r2SCAN+SOC gives positive charge carriers (holes) in AlGeTe3 (#162) (remark: The undoped crystal's own electrons and holes change the coefficient by 10 μV/K or more up to 10¹⁸ per cm³ at 900 K, and the second set's often at heavier doping and lower temperature too. Those values hang on the gap, and on giving electrons and holes the same relaxation time. r2SCAN usually makes a gap too narrow. HSE06 gives these bands a gap of 1.39 eV) a S at carrier concentration 1e+18 cm⁻³ and T = 300 K of 421 uV/K, a S at carrier concentration 1e+19 cm⁻³ and T = 300 K of 235 uV/K, a S at carrier concentration 1e+20 cm⁻³ and T = 300 K of 116 uV/K and a S at carrier concentration 1e+21 cm⁻³ and T = 300 K of 77 uV/K. r2SCAN+SOC predicts that holes in La3Si2O8Cl (C2/c) (remark: The holes are so heavy that they may hop rather than move in bands, which the calculation assumes) has a S at carrier concentration 1e+18 cm⁻³ and T = 300 K of 728 uV/K, a S at carrier concentration 1e+19 cm⁻³ and T = 300 K of 529 uV/K, a S at carrier concentration 1e+20 cm⁻³ and T = 300 K of 332 uV/K and a S at carrier concentration 1e+21 cm⁻³ and T = 300 K of 141 uV/K. r2SCAN+SOC gives holes in CsCu2Cl3 (Cmcm) (remark: The holes are so heavy that they may hop rather than move in bands, which the calculation assumes) a S at carrier concentration 1e+18 cm⁻³ and T = 300 K of 748 uV/K, a S at carrier concentration 1e+19 cm⁻³ and T = 300 K of 550 uV/K, a S at carrier concentration 1e+20 cm⁻³ and T = 300 K of 353 uV/K and a S at carrier concentration 1e+21 cm⁻³ and T = 300 K of 169 uV/K. r2SCAN+SOC gives holes in BaTi6O13 (P-1) a S at carrier concentration 1e+18 cm⁻³ and T = 300 K of 648 uV/K, a S at carrier concentration 1e+19 cm⁻³ and T = 300 K of 451 uV/K, a S at carrier concentration 1e+20 cm⁻³ and T = 300 K of 258 uV/K and a S at carrier concentration 1e+21 cm⁻³ and T = 300 K of 101 uV/K. HSE06+SOC predicts that electrons in Cu2HgSnSe3S (Cm) has a S at carrier concentration 1e+18 cm⁻³ and T = 300 K of -168 uV/K and a S at carrier concentration 1e+19 cm⁻³ and T = 300 K of -62 uV/K. HSE06+SOC gives electrons in CuBO2 (I-42d) a S at carrier concentration 1e+18 cm⁻³ and T = 300 K of -408 uV/K, a S at carrier concentration 1e+19 cm⁻³ and T = 300 K of -216 uV/K and a S at carrier concentration 1e+20 cm⁻³ and T = 300 K of -71 uV/K. HSE06+SOC gives electrons in the conduction band of pyrargyrite Ag3SbS3 a S at carrier concentration 1e+18 cm⁻³ and T = 300 K of -484 uV/K, a S at carrier concentration 1e+19 cm⁻³ and T = 300 K of -289 uV/K, a S at carrier concentration 1e+20 cm⁻³ and T = 300 K of -122 uV/K and a S at carrier concentration 1e+21 cm⁻³ and T = 300 K of -38 uV/K. r2SCAN+SOC gives electrons in the conduction band of cadmium oxide CdO (#216) (remark: The undoped crystal's own electrons and holes change the coefficient by 10 μV/K or more up to 10¹⁸ per cm³ at 300 K, up to 10¹⁹ at 600 K and up to 10¹⁹ at 900 K, and the second set's often at heavier doping and lower temperature too. Those values hang on the gap, and on giving electrons and holes the same relaxation time. r2SCAN usually makes a gap too narrow. HSE06 gives these bands a gap of 0.97 eV) a S at carrier concentration 1e+18 cm⁻³ and T = 300 K of -90 uV/K and a S at carrier concentration 1e+19 cm⁻³ and T = 300 K of -58 uV/K. HSE06+SOC gives electrons in the conduction band of Ag2YSbS4 (#10) a S at carrier concentration 1e+18 cm⁻³ and T = 300 K of -391 uV/K, a S at carrier concentration 1e+19 cm⁻³ and T = 300 K of -209 uV/K, a S at carrier concentration 1e+20 cm⁻³ and T = 300 K of -76 uV/K and a S at carrier concentration 1e+21 cm⁻³ and T = 300 K of -38 uV/K. HSE06+SOC predicts that positive charge carriers (holes) in WZ InAs has a S at carrier concentration 1e+18 cm⁻³ and T = 300 K of 392 uV/K, a S at carrier concentration 1e+19 cm⁻³ and T = 300 K of 220 uV/K, a S at carrier concentration 1e+20 cm⁻³ and T = 300 K of 94 uV/K and a S at carrier concentration 1e+21 cm⁻³ and T = 300 K of 35 uV/K. r2SCAN+SOC gives holes in CaMgTe2 (R-3m) a S at carrier concentration 1e+18 cm⁻³ and T = 300 K of 446 uV/K, a S at carrier concentration 1e+19 cm⁻³ and T = 300 K of 260 uV/K, a S at carrier concentration 1e+20 cm⁻³ and T = 300 K of 117 uV/K and a S at carrier concentration 1e+21 cm⁻³ and T = 300 K of 31 uV/K. r2SCAN+SOC gives positive charge carriers (holes) in cesium tin fluoride CsSnF3 (#62) a S at carrier concentration 1e+18 cm⁻³ and T = 300 K of 656 uV/K, a S at carrier concentration 1e+19 cm⁻³ and T = 300 K of 458 uV/K, a S at carrier concentration 1e+20 cm⁻³ and T = 300 K of 263 uV/K and a S at carrier concentration 1e+21 cm⁻³ and T = 300 K of 96 uV/K. HSE06+SOC gives electrons in the conduction band of K-Cd-Pb compound K2CdPb (#63) a S at carrier concentration 1e+18 cm⁻³ and T = 300 K of -477 uV/K, a S at carrier concentration 1e+19 cm⁻³ and T = 300 K of -284 uV/K, a S at carrier concentration 1e+20 cm⁻³ and T = 300 K of -114 uV/K and a S at carrier concentration 1e+21 cm⁻³ and T = 300 K of -39 uV/K. r2SCAN+SOC predicts that positive charge carriers (holes) in zirconium rhodium antimonide ZrRhSb (#216) (remark: The undoped crystal's own electrons and holes change the coefficient by 10 μV/K or more up to 10¹⁸ per cm³ at 900 K, and the second set's often at heavier doping and lower temperature too. Those values hang on the gap, and on giving electrons and holes the same relaxation time. HSE06 gives these bands a gap of 1.49 eV) has a S at carrier concentration 1e+18 cm⁻³ and T = 300 K of 518 uV/K, a S at carrier concentration 1e+19 cm⁻³ and T = 300 K of 323 uV/K, a S at carrier concentration 1e+20 cm⁻³ and T = 300 K of 152 uV/K and a S at carrier concentration 1e+21 cm⁻³ and T = 300 K of 56 uV/K. r2SCAN+SOC gives positive charge carriers (holes) in strontium magnesium zinc fluoride SrMgZnF6 (#163) (remark: The holes are so heavy that they may hop rather than move in bands, which the calculation assumes) a S at carrier concentration 1e+18 cm⁻³ and T = 300 K of 831 uV/K, a S at carrier concentration 1e+19 cm⁻³ and T = 300 K of 632 uV/K, a S at carrier concentration 1e+20 cm⁻³ and T = 300 K of 434 uV/K and a S at carrier concentration 1e+21 cm⁻³ and T = 300 K of 238 uV/K. HSE06+SOC predicts that electrons in the conduction band of MgCa2Li4Si2N6 (#12) has a S at carrier concentration 1e+18 cm⁻³ and T = 300 K of -506 uV/K, a S at carrier concentration 1e+19 cm⁻³ and T = 300 K of -310 uV/K, a S at carrier concentration 1e+20 cm⁻³ and T = 300 K of -132 uV/K and a S at carrier concentration 1e+21 cm⁻³ and T = 300 K of -57 uV/K.